Simulation summary

AlB2-type PuB2, [0001] axis strained uniaxially by +3% by PBEsol (remark: not the ground state) -> mean lateral strain ε_lat -0.726 %
TiTa2Mo5 [I4/mmm], [110] axis strained uniaxially by -1.6% by r2SCAN -> mean lateral strain ε_lat 0.630 %
Sc2InS [R-3m], +1.5% uniaxial strain along [1-100] by r2SCAN -> mean lateral strain ε_lat -0.418 %
AlAgF6 [R-3], [0001] axis strained uniaxially by -2% by r2SCAN -> mean lateral strain ε_lat 0.937 %
Pt3In [I4/mmm], [110] axis strained uniaxially by +0.8% by r2SCAN -> mean lateral strain ε_lat -0.306 %
WMo2Se4Te2 [P3m1], +2.4% uniaxial strain along [11-20] by HSE06+D3 -> mean lateral strain ε_lat -0.395 %
KNaPH [P3m1], [11-20] axis strained uniaxially by -1.5% by HSE06 -> mean lateral strain ε_lat 0.383 %
RhPdO2 [R-3m], -0.8% uniaxial strain along [0001] by r2SCAN -> mean lateral strain ε_lat 0.354 %